When a (110) slab of IrIn2 [#225] (t_film = 11.2 Å) is calculated with optB88-vdW, the E_vac − EF is 4.60 eV.
We ran HSEsol on a (100) slab of CaPtAl [#62] (t_film = 7.1 Å) and found that its E_vac − EF is 4.26 eV.
We ran HSEsol on a thin (10-10)-oriented layer of TiV2 (approximately 13 Å thick) and found that its E_vac − EF is 4.16 eV.
When a thin (010)-oriented layer of MoPt5 (t ≈ 12 Å, outermost Pt atoms replaced with Au) is calculated with r2SCAN meta-GGA, the E_vac − EF is 5.22 eV.
We ran OFR2 on a (110) slab of TiVWMn [#216] (t_film = 10.6 Å) and found that its E_vac − EF is 4.55 eV.
We ran HSE06 hybrid DFT on Cl substituting for S (site 1 of 3) in a sheet of InAlS3 (1 in 24) (remark: doubtful) and found that its E_vac − EF is 4.30 eV.
Experimentally, GaSb (zincblende, F-43m) has a work function of 4.76 eV. We ran r²SCAN+SOC on a (0001) slab of GaSb [#166] (t_film = 14.2 Å) and found that its E_vac − EF is 5.00 eV.
We ran GGA-PBEsol on a (010) slab of FeTi2Si2 [#12] (t_film = 3.7 Å) and found that its E_vac − EF is 4.55 eV.
When a (110) slab of SrLaAgIn [#216] (t_film = 11.0 Å) is calculated with HSEsol+SOC, the E_vac − EF is 2.99 eV.
We ran SOGGA on a (101) slab of Sr3Au2Sn [#123] (t_film = 7.2 Å) and found that its E_vac − EF is 3.11 eV.
When the (001) surface of FeCo4Ni7 [P-1] (18.0 Å film) is calculated with r²SCAN+rVV10, the E_vac − EF is 5.04 eV.
We ran r2SCAN meta-GGA on a (100) slab of CsCo2P2 [#139] (t_film = 3.6 Å) and found that its E_vac − EF is 4.03 eV.